At the r²SCAN level, the (011) surface of CoNi2 (Immm) (ending in half a plane of Co over Ni) shows a moment within spheres of topmost atoms (Co) of 2.10 μB and a moment within spheres of topmost atoms (Ni) of 0.84 μB.

According to r²SCAN, the (101) surface of V3Cr2Ga (P4/mmm) (top layer VCr, then VGa) has a moment within spheres of topmost atoms (Cr) of 3.07 μB and a moment within spheres of topmost atoms (V) of 2.07 μB.

At the r²SCAN level, the (11-1) surface of MnOF2 (P21/c) (top layer F, then F and MnF) shows a moment within spheres of topmost atoms (Mn) of 3.76 μB and a moment within spheres of topmost atoms (O) of 0.35 μB.

According to r²SCAN, the (101) surface of LaCoSb2 (P4/nmm) (ending in Sb over CoSb) has a moment within spheres of topmost atoms (Co) of 1.54 μB.

According to r²SCAN, the (103) surface of HfVGe (I4/mmm) (top layer a half layer of V, then Ge) has a moment within spheres of topmost atoms (V) of 2.23 μB.

According to r2SCAN+rVV10, the (001) surface of C22H20CuN4O6 (P-1) (top layer H (out of CH), then O, H, CN (out of C2N), C, H, C, C (out of C2N), H, C (out of CH) and H) has a moment within spheres of topmost atoms (Cu) of 0.64 μB.

At the r²SCAN level, the (110) surface of MnCo3Ga2 (Cmmm) (top layer a half layer of Mn, then Co) shows a moment within spheres of topmost atoms (Mn) of 3.94 μB and a moment within spheres of topmost atoms (Co) of 1.67 μB.

According to r2SCAN+U+rVV10, the (111) surface of C20H28CoNa2O26 (P-1) (top layer HO3, then CH5O) has a moment within spheres of topmost atoms (Co) of 2.63 μB.

At the r²SCAN level, the (100) surface of V4SiSb2 (I4/mcm) (top layer V, then Sb) shows a moment within spheres of topmost atoms (V) of 1.46 μB.

At the r2SCAN+U level, the (01-12) surface of Ba6Ni5O15 (R32) (top layer O, then Ni) shows a moment within spheres of topmost atoms (Ni) of 0.91 μB.

At the r²SCAN level, the (001) surface of Pd2US4 (I41/a) (top layer a half layer of Pd, then 2 S) shows a moment within spheres of topmost atoms (U) of 0.12 μB.

According to r²SCAN, the (0001) surface of Co2Ga2Sn (P-3m1) (top layer Ga, then Co) has a moment within spheres of topmost atoms (Co) of 0.87 μB.

According to r²SCAN, the (100) surface of Cr3Si (Pm-3n) (top layer a half layer of Cr, then Cr2Si) has a moment within spheres of topmost atoms (Cr) of 3.45 μB.

According to r²SCAN, the (10-1) surface of Zr2CoP (P21/m) (top layer 2 Zr, then CoP) has a moment within spheres of topmost atoms (Co) of 0.12 μB.

At the r²SCAN level, the (001) surface of Co3Ga2Ge2 (Immm) (top layer a half layer of Co, then Ga) shows a moment within spheres of topmost atoms (Co) of 1.21 μB.

According to r²SCAN, the (113) surface of Fe3Ir8 (C2/m) (top layer Fe3Ir8, then Fe3Ir8) has a moment within spheres of topmost atoms (Fe) of 3.34 μB.

According to r²SCAN, the (110) surface of Ba4InIr3O12 (C2/m) (top layer a half layer of In, then Ba, O, 2 O, BaO and 2 O) has a moment within spheres of topmost atoms (Ir) of 0.74 μB.

At the r²SCAN level, the (0001) surface of CaRu2O6 (P-31m) (top layer a half layer of Ca, then 3 O) shows a moment within spheres of topmost atoms (Ru) of 1.31 μB.

According to r²SCAN, the (100) surface of Ta2FeB2 (P4/mbm) (ending in half a plane of Fe over B) has a moment within spheres of topmost atoms (Fe) of 2.75 μB.

According to r²SCAN, the (10-11) surface of EuBN2 (R-3c) (top layer a half layer of N, then BN, Eu, EuBN2, Eu, BN, 2 N and BN) has a moment within spheres of topmost atoms (Eu) of 6.22 μB.

At the r²SCAN level, the (100) surface of Ti3Bi (Pm-3n) (top layer a half layer of Ti, then Ti2Bi) shows a moment within spheres of topmost atoms (Ti) of 1.29 μB.

According to r²SCAN, the (001) surface of EuSi2 (I41/amd) (top layer a half layer of Si, then a half layer of Si and Eu) has a moment within spheres of topmost atoms (Eu) of 6.79 μB.

At the r²SCAN level, the (110) surface of Sc5Si2Te (I4/mcm) (top layer a half layer of Sc2Te2, then 2 Sc) shows a moment within spheres of topmost atoms (Sc) of 0.54 μB.

At the r2SCAN+U level, the (0001) surface of RbW3Cl9 (P-3) (top layer Rb, then 6 Cl) shows a moment within spheres of topmost atoms (W) of 1.56 μB.